Computed values

rhombohedral ordered AlP$_{0.6}$Sb$_{0.4}$ (#160), -3% biaxial strain in the (10-10) plane by DFT-r2SCAN -> lowest q = 0 optical phonon frequency ν$_{opt}$ (minus sign if imaginary) 38.57 1/cm
hexagonal SnZr$_2$N (#194) by DFT-PBEsol (remark: without LO-TO splitting) -> ω$_{max}$(Γ) 524 1/cm